Calculated properties

Compound	Method	r<sub>min</sub>(Cr–C), leaving ligand, reactant [Å]	Longest Cr-C contact to the leaving ligand before dissociation, in the reactant [Å]	Cumulative Wiberg-Mayer bond order of the leaving ligand to the remaining fragment	net Bader charge on the leaving group in the reactant [e]	Bond snapping energy (electronic, unrelaxed fragments) [kJ mol⁻¹]
the gas-phase reaction CrCp(CO)2(NO) → Cr(CO)2(NO) + Cp	PBE0-D3(BJ)	2.174	2.214	1.16	-0.31	574